At the LDA level, Hf0.5Zr0.5O2 (polar orthorhombic Pca2₁) doped with Ca on 3.12% of the cation sublattice and charge-balanced by vacancies on 1.56% of O sites (coherently strained (001) film, -2% biaxial, disorder represented by one Zr16Hf15CaO63 quasirandom cell, single ferroelectric domain, 1-axis long, 3-axis parallel to the fluorite-referenced polarization) (remark: not checked against measurements) shows an e31 of -0.15 C/m², an e32 of -1.73 C/m², an e15 of 0.09 C/m² and an e24 of 0.87 C/m².
According to r²SCAN, w-GaN:La with La at 33.3% of cation sites ((0001)-oriented film at +2% biaxial strain, single Ga32La16N48 special quasirandom structure, monodomain) (remark: not checked against measurements) has an e31 of -0.80 C/m², an e15 of -0.52 C/m² and an effective thin-film piezoelectric coefficient e31,f of -1.30 C/m².
According to HSE06, polar orthorhombic ZrO2 containing Si on 12.5% of the cation sites in a planar arrangement, adjacent cation planes normal to the a axis being filled in turn (zero stress, Zr28Si4O64 supercell, single domain, axis 1 ∥ long axis, axis 3 ∥ P (fluorite reference)) (remark: not checked against measurements) has an e31 of -1.16 C/m², an e32 of -1.40 C/m², an e15 of -0.12 C/m² and an e24 of 0.85 C/m².
At the r2SCAN+rVV10 level, polar orthorhombic (Pca21) Hf0.5Zr0.5O2 with Te on 12.5% of the cation sites (stress-free, one quasi-random Hf14Zr14Te4O64 cell, single domain, axis 1 the long one and 3 along the polarization as counted from fluorite) (remark: not checked against measurements) shows an e31 of -1.51 C/m², an e32 of -1.08 C/m², an e15 of -0.40 C/m² and an e24 of 0.69 C/m².
According to r2SCAN+rVV10, Ti-substituted Pca2₁ HfO2, 12.5% of cation sites (stress-free, one Hf28Ti4O64 SQS, monodomain, 1 = long axis, 3 = polarization direction with fluorite as the nonpolar reference) (remark: not checked against measurements) has an e31 of -2.96 C/m², an e32 of -2.08 C/m², an e15 of -0.51 C/m² and an e24 of 0.69 C/m².
According to PBEsol, ZrO2 (polar orthorhombic Pca2₁) doped with Gd on 6.25% of the cation sublattice and charge-balanced by vacancies on 1.56% of O sites (coherently strained (001) film, -1% biaxial, disorder represented by one Zr30Gd2O63 quasirandom cell, single ferroelectric domain, 1-axis long, 3-axis parallel to the fluorite-referenced polarization) (remark: not checked against measurements) has an e31 of 0.12 C/m², an e32 of -1.56 C/m², an e15 of 0.07 C/m² and an e24 of 1.01 C/m².
According to r²SCAN, ZrO2 in the polar orthorhombic Pca2_1 structure with Mo replacing 12.5% of the cations and 6.25% of the cation sites left empty for charge compensation (stress-free, one Zr26Mo4O64 SQS, monodomain, 1 = long axis, 3 = polarization direction with fluorite as the nonpolar reference) (remark: not checked against measurements) has an e31 of -2.18 C/m², an e32 of -1.98 C/m², an e15 of -0.45 C/m² and an e24 of 0.66 C/m².
According to LDA, polar orthorhombic (Pca21) Hf0.5Zr0.5O2 with La on 12.5% of the cation sites, Si on 6.25% of the cation sites and compensating vacancies on 3.12% of the O sites (stress-free, one quasi-random Hf13Zr13La4Si2O62 cell, single domain, axis 1 the long one and 3 along the polarization as counted from fluorite) (remark: not checked against measurements) has an e31 of 0.62 C/m², an e32 of -0.78 C/m², an e15 of 0.32 C/m² and an e24 of 0.80 C/m².
At the r2SCAN+rVV10 level, polar orthorhombic (Pca21) Hf0.5Zr0.5O2 with Gd on 6.25% of the cation sites, Sc on 6.25% of the cation sites and compensating vacancies on 3.12% of the O sites (stress-free, one quasi-random Hf14Zr14Gd2Sc2O62 cell, single domain, axis 1 the long one and 3 along the polarization as counted from fluorite) (remark: not checked against measurements; the polar phase is strongly distorted) shows an e31 of 0.78 C/m², an e32 of -0.48 C/m², an e15 of 0.33 C/m² and an e24 of 0.97 C/m².